Computed values

HSE run on TiZr2S3Se3 (P3m1) (remark: doubtful: it includes the strain energy of another functional's geometry) finished: formation energy per atom = -1.53 eV/atom
GGA-PBEsol run on TiCr2Mn (F-43m) finished: formation energy per atom = -0.10 eV/atom
HSE run on TaRhRuCu (F-43m) finished: formation energy per atom = -0.42 eV/atom
r²SCAN run on Cs2AuH5 (I4mm) finished: formation energy per atom = -0.22 eV/atom
GGA-PBEsol run on Ta6GeSi2 (P-62m) finished: formation energy per atom = -0.38 eV/atom
HSE run on Li4SrAs2 (R-3m) (remark: doubtful: it includes the strain energy of another functional's geometry) finished: formation energy per atom = -0.97 eV/atom
AM05 run on AgIn2 (P4/mmm) finished: formation energy per atom = -0.02 eV/atom
HSE run on L12 CrPt3 (Pm-3m) finished: formation energy per atom = -0.35 eV/atom
optB88-vdW run on ZrAuIn (Cmcm) (remark: doubtful: it includes the strain energy of another functional's geometry) finished: formation energy per atom = -0.42 eV/atom
HSE06+D3(BJ) run on Sc2C (P-3m1) finished: formation energy per atom = -0.58 eV/atom
r²SCAN run on Al2PAs (R3m) finished: formation energy per atom = -0.68 eV/atom
SCAN+rVV10 run on Ti2Sn3C5 (R3m) (remark: doubtful: it includes the strain energy of another functional's geometry) finished: formation energy per atom = 0.33 eV/atom
r²SCAN run on Cu2ZnPbSe4 (I-42m) finished: formation energy per atom = -0.41 eV/atom
HSE run on Fr2Ag3Au3S4 (P-1) (remark: doubtful: it includes the strain energy of another functional's geometry) finished: formation energy per atom = -0.53 eV/atom
GGA-PBEsol run on Ba2Sr4ZrO8 (I4/mmm) finished: formation energy per atom = -2.90 eV/atom
MS2 run on SrTl2P2 (P63/mmc) (remark: doubtful: it includes the strain energy of another functional's geometry) finished: formation energy per atom = -0.40 eV/atom
SCAN run on ordered TaZrGe0.5Si0.5 (P4mm) (remark: doubtful: it includes the strain energy of another functional's geometry) finished: formation energy per atom = -0.26 eV/atom
mBEEF run on Ba2CuAuO4 (P4/mmm) finished: formation energy per atom = -1.80 eV/atom
BEEF-vdW run on Sc3Ir3Rh3AlGa2 (Imm2) finished: formation energy per atom = -0.95 eV/atom
r²SCAN run on BAl3AsSb3 (R3m) finished: formation energy per atom = -0.07 eV/atom
PET-OMAD-S (machine-learned potential) run on CdGaSbS (R3m) finished: formation energy per atom = -0.38 eV/atom
GGA-PBEsol run on SnO2 (C2/m) finished: formation energy per atom = -1.69 eV/atom; vs experimental value: SnO2 (tetragonal, P42/mnm): formation enthalpy = -580.7 kJ/mol, or -2.006 eV/atom (298 K)
r²SCAN run on Pt7Ni (Fm-3m) finished: formation energy per atom = -0.05 eV/atom
GGA-PBEsol run on ordered In0.2Ga0.8P (Imm2) finished: formation energy per atom = -0.36 eV/atom
HSE06+D3(BJ) run on InBiS3 (Cmc21) finished: formation energy per atom = -0.61 eV/atom
PET-MAD-S 1.6 (machine-learned potential) run on CsCaBN2 (I-4m2) finished: formation energy per atom = -0.61 eV/atom
SCAN run on B2Al2NAs3 (C2) (remark: doubtful: it includes the strain energy of another functional's geometry) finished: formation energy per atom = -0.29 eV/atom
DFT-LDA run on Mo3Rh (Fm-3m) finished: formation energy per atom = 0.20 eV/atom
r2SCAN+SOC run on ordered TlCu3Se0.5S1.5 (Cm) (remark: doubtful: it includes the strain energy of another functional's geometry) finished: formation energy per atom = -0.26 eV/atom
HSE run on Cu2In (I4/mmm) (remark: doubtful: it includes the strain energy of another functional's geometry) finished: formation energy per atom = -0.04 eV/atom; vs experimental value: Cu2In (η, P63/mmc): formation enthalpy = -24 kJ/mol
PET-OMat-S (machine-learned potential) run on ordered KCaI2.5Br0.5 (P1) finished: formation energy per atom = -1.75 eV/atom
PET-OMat-S (machine-learned potential) run on BaCuAl2 (R-3m) finished: formation energy per atom = -0.22 eV/atom